DFT results

formula  symmetry  case  method  remark  result
Al1 Co1 Fe1 Ni1  F-43m  Ni_Al⁰, calculated in a cell of 32 atoms  DFT-r2SCAN  -  density of states within about 0.4 eV of the Fermi level 0.534 states/eV per atom; spin polarisation near the Fermi level -42.89 %; largest spin moment on one atom 3.158 μB
Ca2SnSb2  C2/m  -  DFT-r2SCAN  -  density of states within about 0.4 eV of the Fermi level 0.348 states/eV per atom
Bi1 Pd5 Se1  P4/mmm  V_Bi⁰, calculated in a cell of 28 atoms  TM  doubtful: the average over energy may be far from the value at the Fermi level itself, and can even change the other way  density of states within about 0.4 eV of the Fermi level 0.604 states/eV per atom
Mo1 Te8 Ti1 W2  Pmm2  Ti_Te⁰ (next to 1 Mo and 2 W), calculated in a cell of 24 atoms  r²SCAN+rVV10  -  density of states within about 0.4 eV of the Fermi level 0.509 states/eV per atom
Zr6PdIn  Pm-3  -  HSE12s  -  density of states within about 0.4 eV of the Fermi level 0.854 states/eV per atom
Co2 Si2 Zr1  I4/mmm  Sc_Co, sublattice concentration 1/10  r²SCAN+rVV10  -  density of states within about 0.4 eV of the Fermi level 0.500 states/eV per atom
SrCaPdNiAs4  P1  -  DFT-r2SCAN  -  density of states within about 0.4 eV of the Fermi level 0.366 states/eV per atom; energy of mixing from Sr2PdNiAs4 and Ca2PdNiAs4 in the Amm2 structure 3.558 meV/atom
Ag1 Cu2 Y5  I4/mcm  -  DFT-r2SCAN  -  density of states within about 0.4 eV of the Fermi level 1.106 states/eV per atom
niobium(II) oxide (NbO)  Pm-3m  Pt_Nb, sublattice concentration 1/12  optB88-vdW  -  density of states within about 0.4 eV of the Fermi level 0.434 states/eV per atom
VPd2NiGe2  P-4m2  -  DFT-PBEsol  -  density of states within about 0.4 eV of the Fermi level 0.851 states/eV per atom; spin polarisation near the Fermi level -8.10 %; largest spin moment on one atom 1.404 μB
C6 Nb1 Zr5  C2/m  V_C⁰ (site 2 of 2), calculated in a cell of 36 atoms  DFT-HSE06  -  density of states within about 0.4 eV of the Fermi level 0.170 states/eV per atom
Mo2 Ta1 W2  R-3m  Hf_W, sublattice concentration 1/14  DFT-HSE06  -  density of states within about 0.4 eV of the Fermi level 0.347 states/eV per atom
Hf3 O1 Zr1  Pm-3m  N_O, sublattice concentration 1/8  DFT (LDA)  -  density of states within about 0.4 eV of the Fermi level 0.780 states/eV per atom
Bi1 La2 Te2 Y1  C2  -  r²SCAN+SOC  -  density of states within about 0.4 eV of the Fermi level 0.569 states/eV per atom
A15 Mo₃Ge  Pm-3n  -  MS-PBEl  -  density of states within about 0.4 eV of the Fermi level 0.494 states/eV per atom
N3 Ti2 Zr1  P-62c  -  DFT-PBEsol  -  density of states within about 0.4 eV of the Fermi level 0.647 states/eV per atom; spin polarisation near the Fermi level -2.98 %; largest spin moment on one atom 0.325 μB; energy of mixing from TiN and ZrN in the P-62m structure 44.38 meV/atom